Q: What does r2SCAN give for quartz-type AlAsO$_{4}$?
A: The total (electronic + ionic) dielectric constant is 4.9.

Task: estimate the r2SCAN result for Sc$_{2}$BaGe$_{3}$O$_{10}$ [P2$_{1}$/m, No. 11] (remark: without LO-TO splitting).
Answer: ω$_{max}$(Γ) 883 cm⁻¹

Q: What does r²SCAN+U and HSE06 give for IrNiBaO$_{6}$ [P312, No. 149] (remark: signs depend on the cell's orientation)?
A: The piezoelectric constant e$_{14}$ is -0.26 C/m2 and the piezoelectric constant e$_{22}$ is -0.10 C/m2.

Q: What does r2SCAN give for BaAu$_{2}$S$_{4}$O$_{16}$ [C2/m, No. 12]?
A: The formation energy is -1.37 eV/atom.